AlN, antisite N on the Al sublattice (NAl), charge -2, spin 1, about Cs symmetry, nucleus: Al with 4 N at 1.86 to 1.92 Å, 2.89 Å from the atom with the most spin; HSE06 (remark: the isotropic part lacks core polarization); isotropic ²⁷Al hyperfine coupling a 33.3 MHz; axial ²⁷Al hyperfine coupling b (A∥ = a + 2b) 3.55 MHz
alpha-Al2O3, H–Mg defect pair (H_i–Mg_Al), charge +2, spin 1, about C1 symmetry, nucleus: Al with 6 O at 1.83 to 2.00 Å, 3.26 Å from the atom with the most spin; r²SCAN on HSE06 geometries (remark: the isotropic part lacks core polarization); isotropic ²⁷Al hyperfine coupling a -11.6 MHz; axial ²⁷Al hyperfine coupling b (A∥ = a + 2b) 0.45 MHz